Computed values

zircon-type ZrSiO4, substitutional F impurity at the O site (F(O)), total magnetic moment 1 μB for q = 0 and 0 μB for q = -1, metastable configuration at q = 0
functional: DD-r2SCAN
remark: one charge is never the lowest (negative U)
transition level above valence band (0/-1): 5.53 eV
transition level below conduction band (0/-1): 2.15 eV

the gas-phase dissociative ionization e⁻ + AsMe2(OiPr) → AsMe(OiPr)⁺ + CH3 + 2 e⁻
functional: ωB97M-V//ωB97X-D3(BJ)
remark: not checked against measurements
thermochemical threshold energy at 0 K: 9.78 eV

α-aluminum oxide, Hf–H complex (Hf(Al)–H(i)), μ_tot(q = +1) = 1 μB, μ_tot(q = 0) = 0 μB
functional: HSE06
remark: one charge is never the lowest (negative U); such values missed their lab check
relaxation energy (charge +1, from the geometry of charge 0): 1.71 eV
Huang Rhys factor (charge +1, from the geometry of charge 0): 31
effective phonon energy (charge +1, along the +1/0 configuration coordinate): 48 meV
relaxation energy (charge 0, from the geometry of charge +1): 1.78 eV
Huang Rhys factor (charge 0, from the geometry of charge +1): 31
effective phonon energy (charge 0, along the +1/0 configuration coordinate): 50 meV

gaseous WF5, name: tungsten pentafluoride
functional: binary-encounter-Bethe (BEB) theory on G0W0 levels//ωB97X-D3(BJ)
remark: not checked against measurements
total electron-impact ionization cross section at 70 eV: 9.21 Å²
total electron-impact ionization cross section at 100 eV: 9.93 Å²
total electron-impact ionization cross section at 200 eV: 9.20 Å²
total electron-impact ionization cross section at 500 eV: 6.13 Å²
total electron-impact ionization cross section at 1000 eV: 3.91 Å²

hexagonal cobalt [P6_3/mmc], relaxed [0001] tensile loading at a fixed hydrostatic pressure of −2 GPa, stress and strain measured from equilibrium at that pressure
functional: RPBE
remark: past the first instability in PBEsol
true tensile stress (at 27.5% tensile strain): 30.3 GPa
true tensile stress (at 30% tensile strain): 30.0 GPa
true tensile stress (at 32.5% tensile strain): 29.6 GPa

cluster of 5 Fe atoms on adsorbate-free Si(100) in the p(2×2) buckled-dimer reconstruction, most favorable adsorption geometry found, cluster unreacted with the surface
functional: r2SCAN+rVV10
remark: this method missed its lab check; an atom lies within the surface; may include a change of the surface itself; includes the cost of raising sunken adatoms to the surface; includes a change of depth between the clusters; the intact adatom is only metastable; rests on an intact structure that is metastable against reacting with the surface; the flat form isn't level
energy to detach one atom as an isolated adatom: 0.70 eV

alpha-germanium, As–vacancy complex (As(Ge)–V(Ge)), at the measured lattice, charge 0, spin 1/2, about Cs symmetry, nucleus: As with 3 Ge at 2.48 Å, part of the defect, 3.62 Å from the atom with the most spin
functional: r2SCAN on HSE06 geometries
remark: probably depends on the cell's size; sensitive to the k-mesh; rough, as it's sensitive to the k-mesh; the isotropic part lacks core polarization; in a test radical the isotropic part was over 25% off the all-electron value
isotropic ⁷⁵As hyperfine coupling a: 13.0 MHz
axial ⁷⁵As hyperfine coupling b (A∥ = a + 2b): -0.91 MHz

a-In–Ga–Zn–O with cation ratio In:Ga:Zn = 1:1:4, O atom (bonded to 2 Ga and 1 Zn; 2.80 Å from the defect) at an O vacancy holding one H (charge +1; as H on metal; the missing O was bonded to 1 In, 1 Ga and 2 Zn; nearest metals Ga at 1.8 Å, Zn at 2.0 Å, In at 2.5 Å, Zn at 2.6 Å and Ga at 3.2 Å)
functional: r2SCAN
remark: such values missed their lab check; a learned potential made the glass; the sign means little, as η is near 1
quadrupole coupling C_Q of ¹⁷O: 3.89 MHz
field-gradient asymmetry η: 0.91

pristine (10-10) surface of wurtzite ZnO, ordered monolayer of the thiol C12H10S (R-SH → RS* + H*, R = biphenyl-4-yl, H* on a surface anion)
functional: rev-vdW-DF2
remark: this kind of calculation missed its lab check
packing density with the lowest energy per molecule (out of 2.39, 2.98 and 3.98): 2.98 molecules/nm²

heavily tellurium-doped GaAlAs2 (P-4m2) with 6.25% arsenic-site substitution (1.4×10²¹ cm⁻³), atomically ordered alloy, neutral dopants on a regular lattice, r2SCAN cell of the dopant-free crystal, SOC off
functional: r2SCAN
remark: the same calculation in HSE06 missed its lab check; the sampled k-points may miss some valleys
rise of the absorption edge (undoped host with as many electrons in jellium): 0.495 eV
optical effective mass (undoped host with as many electrons in jellium): 0.365 m_e
unscreened plasma energy (undoped host with as many electrons in jellium): 2.27 eV

(111) surface of aluminum, initially bare, with 7.3 chlorine atoms added per square nanometer, recoil ejection of Cl from the surface, one trajectory with 6.661 eV imparted along the outward normal to the topmost atom, Cl, held to the surface by 1 Cl-Al bond, 0.83 nm² surface cell at 0 K
functional: r2SCAN molecular dynamics
force pulling the Cl back (at 9.02 fs): 3.01 eV/Å
force pulling the Cl back (at 19.54 fs): 2.69 eV/Å
force pulling the Cl back (at 32.09 fs): 2.05 eV/Å
force pulling the Cl back (at 44.57 fs): 1.29 eV/Å
force pulling the Cl back (at 62.09 fs): 0.71 eV/Å
force pulling the Cl back (at 78.56 fs): 0.42 eV/Å

P diffusion into the Sc-terminated ScSi(010) surface, axes c < a < b, 1.7 P atoms/nm², from its most stable site on the surface to that 2.15 to 4.3 Å deep
functional: RPBE on rescaled rev-vdW-DF2 geometries
remark: not checked against measurements; run without spin, though it may be magnetic; the saddle leads to a state with a displaced host atom
overall barrier (without zero-point energy): 3.73 eV